Calculated properties

We ran PBE on Ba1 In1 Li1 P2 (Pmc21, no. 26) and found that its calculated minimum vertical gap between the valence and conduction bands is 0.60 eV.

When tetragonal bismuth oxyiodide is calculated with HSE06, the calculated minimum vertical gap between the valence and conduction bands is 2.61 eV. Experimentally, it has a smallest direct gap of 1.94 eV (298 K, optical absorption).

When ZnCP2 (I-42d) is calculated with HSE06, the calculated minimum vertical gap between the valence and conduction bands is 1.64 eV.

We ran HSE06 on Ca1 Ga3 N3 (R3m, no. 160) and found that its calculated minimum vertical gap between the valence and conduction bands is 2.46 eV.